Calculated properties

| Compound | Space group | Case | Method | Remark | Result |
|---|---|---|---|---|---|
| AsSb3Se3Te3 | R3m | - | PBE+D3(BJ) | - | crystallographic density D_x 6.373 g/cc; mean nearest-neighbor separation 2.886 angstrom; unit-cell edge length a 4.095 angstrom; lattice constant c 57.06 angstrom; average nearest-neighbor distance at the 6-coordinate As site 2.917 angstrom |
| orthorhombic Pb2TiVS6 | Pmm2 | (001) plane strained biaxially by -0.8% | PET-OMat-S (machine-learned potential) | doubtful: it relaxed to a cell whose proportions differ from the given one's by over 8% | strain energy 0.866 meV atom⁻¹; mean in-plane stress (negative in compression) -0.703 GPa |
| trigonal In2GaP3 | P3m1 | - | PET-MAD-S 1.6 (machine-learned potential) | - | G_H 35.54 GPa; Young's modulus (Voigt–Reuss–Hill average) 90.83 GPa; single-crystal elastic constant C11 120.4 GPa; single-crystal elastic constant C12 44.88 GPa; single-crystal elastic constant C13 36.07 GPa; single-crystal elastic constant C33 139.3 GPa |
| Si5C4Ge | P3m1 | at 16 GPa | RPBE+SOC | - | atomic volume 11 A^3/atom |
| tetragonal Ta3NbSe10 | P4mm | - | PBE | - | heat of formation -0.3 eV atom⁻¹ |
| monoclinic Pd3Ni | C2/c | - | LDA | - | magnetic moment 0.5 μB per atom |
| trigonal BaSrMnSnO6 | P3m1 | - | HSE06 | - | largest on-site spin moment 3.028 μB |
| Co3Pt3Ni2 | Pmm2 | - | EAM (force field) | without LO-TO splitting | maximum zone-center phonon frequency (no LO-TO splitting) 268 1/cm |
| monoclinic TaNbP2O10 | Pm | - | r2SCAN | - | average nearest-neighbor distance at the 5-coordinate P site 1.703 angstrom |
| trigonal PbCdSe2 | P3m1 | - | PBEsol | - | average electron effective mass 0.34 m_e |
| trigonal HfPtSe4 | P-3m1 | - | PBE | doubtful: it includes the strain energy of another functional's geometry | heat of formation -0.9 eV atom⁻¹ |
| Ga2AsSb | Pmm2 | - | r2SCAN | - | atomic volume 26 A^3/atom |
| monoclinic Ba2Sb2O5 | P21/c | (001) plane strained biaxially by +2% | PBEsol+D3(BJ) | doubtful | hole effective mass (harmonic mean over directions) 1.323 m_e |
| luzonite Ga3AlAs4 | P-43m | (001) in-plane biaxial strain of +2.4%, no out-of-plane cell relaxation | r2SCAN | - | mean nearest-neighbor separation 2.497 angstrom; minimum first-shell distance around Ga 2.500 angstrom; longest Ga–neighbour distance in the first coordination sphere 2.501 angstrom |
| rhombohedral AgScPBr | R3m | - | MACE-MPA-0 (machine-learned potential) | without LO-TO splitting | maximum zone-center phonon frequency (no LO-TO splitting) 279 1/cm |
| trigonal Au3Ag4In5 | P3m1 | (0001) plane strained biaxially by -0.5% | optB88-vdW | - | N(E) within ~0.4 eV of E_F 0.329 states/eV per atom |